{"compound": "a-InGaZnO4 (cooling rate 270 K/ps)", "system": "Zn atom (bonded to 4 O at 1.92 to 1.99 Å), melt-quench model no. 7, without defects", "method": "r2SCAN", "remark": "such values missed their lab check; a learned potential made the glass", "electric quadrupole interaction constant C_Q(⁶⁷Zn) [MHz]": 17.5, "quadrupolar asymmetry": 0.81}